{"compound": "gaseous Zn(CH2Ph)Cl", "system": "name: (benzyl)chlorozinc", "method": "G0W0@ωB97X-D3(BJ)//ωB97X-D3(BJ)", "remark": "not checked against measurements", "EB of occupied level 2 (numbered from the HOMO, degenerate levels grouped) [eV]": 9.3, "EB of occupied level 3 (numbered from the HOMO, degenerate levels grouped) [eV]": 11.2, "EB of occupied level 4 (numbered from the HOMO, degenerate levels grouped) [eV]": 11.4, "EB of occupied level 5 (numbered from the HOMO, degenerate levels grouped) [eV]": 12.2, "EB of occupied level 6 (numbered from the HOMO, degenerate levels grouped) [eV]": 12.7, "EB of occupied level 7 (numbered from the HOMO, degenerate levels grouped) [eV]": 13.2}
{"compound": "an extra Sr atom in amorphous HfO2", "system": "charge +2, Fermi level at mid-gap, mean over cells' lowest sites", "method": "PBEsol on r2SCAN geometries", "remark": "not checked against measurements; a learned potential made the glass; the glass settled further in some cells", "dissolution energy relative to bulk Sr [eV]": -3.48, "solution energy (atomic Sr reference) [eV]": -5.29}
{"compound": "Ta adatom on free-standing monolayer 2H-WS2", "method": "rev-vdW-DF2", "remark": "the same atoms are lower as another defect; not checked against measurements", "binding energy of the free neutral atom to the sheet (positive if bound) [eV]": 2.75}
{"compound": "SiO2 on the polar faces of 4H-SiC (model 3)", "system": "C atom (bonded to 3 Si at 1.87 to 2.00 Å and 1 P at 1.90 Å; bonded to the added P; 1.3 Å into the 4H-SiC from the interface at the Si face (0001) of 4H-SiC) at a Si dangling bond (backed by three C) with P in place of the Si (charge 0; 0.5 Å into the 4H-SiC from the interface at the Si face (0001) of 4H-SiC) in a stack", "method": "r2SCAN ΔSCF on HSE06 geometries", "remark": "atoms' shifts narrowly missed their lab check; one small model of the interface", "EB(C 1s) − ⟨EB⟩(C 1s inside defect-free 4H-SiC) [eV]": 0.49}
{"compound": "bare AlN(10-10) surface", "system": "surface Al atom (bonded to 3 N, and to F of the adsorbate; 0.1 Å above the adsorbate-free surface's top heavy atom; one of 3 alike) beside reacted hexafluorobutadiene (split into 3 × F (on Al) and C4F3 (on Al and N)), at a coverage of 1.08/nm²", "method": "PBEsol ΔSCF on r2SCAN+rVV10 geometries", "remark": "its lab check passed, but had no case like this; other products may be lower", "Al 2p3/2 binding energy shift relative to the substrate peak [eV]": 0.50}
{"compound": "F/a-HfO2 at 6.7 F atoms nm⁻²", "system": "F atom (bonded to Xe) of intact adsorbed XeF2, at a coverage of 0.84/nm²", "method": "r2SCAN ΔSCF on r2SCAN+rVV10 geometries", "remark": "not checked against measurements; one small patch, and a learned potential made the glass; the surface is metastable, as it has a lower form; at best metastable, as a reacted form is lower; less sure, as electrons probably drifted into a level that the hole pulls down", "F 1s XPS chemical shift referenced to the F atom bonded to Xe in the free XeF2 molecule [eV]": -0.47, "electronic relaxation part of the fluorine 1s XPS shift, referenced to F attached to Xe in XeF2 vapour [eV]": -2.24}
{"compound": "4H-SiC", "space_group": "P63mc", "system": "Au on Si's site, 4H polytype, charge -3, on the Si site with 4 C at 1.89 to 1.90 Å, atom: C with 3 Si at 1.80 Å and 1 Au at 2.18 Å, 2.2 Å from the defect", "method": "PBEsol ΔSCF on r2SCAN geometries", "remark": "such values missed their lab check", "C 1s core-level shift relative to the same site in the perfect crystal [eV]": -2.06, "C 1s core-level binding energy shift relative to the average over C sites in the perfect crystal [eV]": -2.08}
{"compound": "aqueous species WO2(C2H4NO2)(OH)2⁻", "system": "distorted octahedral, singlet, ligand bound by 1 O on N and 1 carbonyl O, protonated at amide N; ligand, in any protonation state: acetohydroxamate", "method": "ωB97M-V/SMD//B3LYP-D4 with no outer waters", "Wiberg bond order from W to the ligand's O on N": 0.41, "Wiberg bond order from tungsten to the ligand's carbonyl O": 0.25, "lowest Wiberg bond index (WBI) among the tungsten–oxo bonds": 1.57, "maximum W–O(oxo) Wiberg bond index (WBI)": 1.60, "minimum W–OH Wiberg bond order": 0.68, "maximum tungsten–hydroxide bond order (Wiberg)": 0.69}
{"compound": "OH-terminated α-cristobalite SiO2(101) with 4.9 single Si-OH groups per nm²", "system": "band of the bend of OH bonded to Si (mixed with the Si-O stretch of OH bonded to Si; motion of the slab's own bonds; one mode per cell) at the reacting site after the step O-Hf(C5H5)(NMe2)2* → O-HfH(C5H5)(NMe2)* + MeN=CH2 (earlier: HfCp(NMe2)3 binds at O-H and loses NMe2 as HNMe2), 1.6 nm² surface cell", "method": "rev-vdW-DF2", "remark": "not checked against measurements; the product may have lower forms", "surface-normal component of the infrared intensity per cell [km/mol]": 0.1}
{"compound": "N out-diffusion at the stepped Ru(10-15) surface", "system": "θ_N = 4.9 nm⁻² (5 atoms/cell), least-bound atom, IS: lowest minimum at depth 2.15–4.3 Å, FS: lowest subsurface minimum at depth ≤ 2.15 Å, rest of the adlayer still adsorbed", "method": "rev-vdW-DF2", "remark": "not checked against measurements; not the effective barrier, as the route passes a lower minimum that would trap the atom", "transition-state energy relative to the initial state, excluding zero-point energy [eV]": 1.05}
{"compound": "reaction Rh(C2H4)2(Cp)* → Rh(C2H4)(Cp)* + C2H4* on Rh(211) precovered with 7.9 NH per nm²", "system": "supercell area of 1.78 nm²", "method": "harmonic transition-state theory on optB88-vdW//rev-vdW-DF2", "remark": "the same calculation in rev-vdW-DF2 missed its lab check on clean surfaces' barriers; the layer rearranges into a higher form than its reference, and a lower one may exist; may be too fast, as any rise to the separated fragments isn't counted", "base-10 logarithm of the forward reaction rate constant in s⁻¹ at 200 °C": 0.6, "base-10 logarithm of the forward reaction rate constant in s⁻¹ at 300 °C": 2.4, "base-10 logarithm of the forward reaction rate constant in s⁻¹ at 400 °C": 3.6}
{"compound": "tetragonal strontium titanate", "system": "Ni dopant on a Ti site (NiTi), charge -2, spin 1, about C4h symmetry, nucleus: O with 1 Ti at 1.82 Å, 1 Ni at 2.04 Å and 4 Sr at 2.70 to 2.76 Å, 2.04 Å from the atom with the most spin, mean of 6 alike", "method": "DD-PBE0 on HSE06 geometries", "remark": "some of the distortion may be the host's own", "isotropic ¹⁷O HFCC [MHz]": -25.2, "A_dip(¹⁷O) (A∥ = A_iso + 2A_dip) [MHz]": -4.08, "CQ(¹⁷O) [MHz]": -1.07, "local spin population from Voronoi analysis [electrons]": 0.040}
{"compound": "the reaction RuF4* → RuF3* + F* on Al/Ru-terminated RuAl(110)", "method": "harmonic transition-state theory on RPBE//rev-vdW-DF2", "base-10 logarithm of the forward reaction rate constant in s⁻¹ at 200 °C": 7.8, "base-10 logarithm of the forward reaction rate constant in s⁻¹ at 300 °C": 8.7, "base-10 logarithm of the forward reaction rate constant in s⁻¹ at 400 °C": 9.3, "log10 of the reverse rate coefficient in s⁻¹ per surface site at 300 °C, for unit coverages of the reacting species": 1.6}
{"compound": "bare, unpassivated (101) surface of the anatase polymorph of TiO2", "system": "C atom (bonded to 3 H and C; one of 2 alike) of intact adsorbed AlMe2(OiPr), at a coverage of 0.86/nm²", "method": "HSE06 ΔSCF on r2SCAN+rVV10 geometries", "remark": "its lab check passed, but had no case like this", "binding energy Eb of the carbon 1s level with respect to the vacuum level of the surface without adsorbates (calibrated to one measured line) [eV]": 289.77}
{"compound": "HCOOH* → HCOO* + H* on acac-precovered Ir(111) (1.9 acac/nm²)", "system": "1.61 nm² cell, acac: acetylacetonate", "method": "RPBE//rev-vdW-DF2", "remark": "any barrier to entering the layer is left out", "transition-state energy referenced to the vapour-phase reactant [eV]": 0.27}
{"compound": "hafnium at the Σ5 (001) twist grain boundary in face-centered cubic copper", "system": "areal solute density 1/0.64 nm⁻²", "method": "PBEsol", "remark": "the same calculation in r2SCAN missed its lab check; may depend strongly on the coverage", "minimum segregation energy over all sites, relative to a substitutional site in bulk Cu (negative if bound) [eV]": -0.71}